formula, theory, remark, result, experimental value
amorphous La0.9Sn0.1O1.55 on GaN, r²SCAN with hybrid band edges, a learned potential made the glass; this method failed a lab check: barrier for electrons, electron barrier 1.283 eV, -
Ti (112̄0)–monolayer PtS₂ interface, r²SCAN+rVV10 with HSE06 band edges, "the sheet didn't stay whole; this method failed a lab check: a barrier's change between two contacts, against spectra", electron barrier 2.319 eV; hole barrier 0.331 eV, -
W deposited on 3C-SiC (110), r²SCAN with HSE06 band edges, this method failed its lab check, electron barrier 0.12 eV; hole barrier 2.11 eV, "W on SiC: Schottky barrier for electrons 0.79 eV (n-type, CVD W), Schottky barrier for holes 1.89 eV (p-type, CVD W)"
Ru₂P deposited on 6H-SiC (0001), r²SCAN with HSE06 band edges, this method failed its lab check, electron barrier 1.24 eV; hole barrier 1.66 eV, -